With rev-vdW-DF2, we obtain for atomic N on F-precovered Ir(111) (13.6 F/nm²) (supercell area of 1.03 nm²) a shortest N-Ir distance (adsorbate N, surface Ir) of 1.88 Å.